{"compound": "monoclinic CH6BeCl3P", "space_group": "Pc, #7", "method": "r2SCAN+rVV10", "CBM effective mass [mₑ]": 0.93}
{"compound": "rhombohedral RbDyO2", "space_group": "R-3m, #166", "method": "r²SCAN", "CBM effective mass [mₑ]": 0.58}
{"compound": "Ga4Se3S", "space_group": "P63mc", "method": "r2SCAN+rVV10", "CBM effective mass [mₑ]": 0.42}
{"compound": "triclinic KCoCrF6", "space_group": "P-1, #2", "method": "r2SCAN+U", "CBM effective mass [mₑ]": 2.60}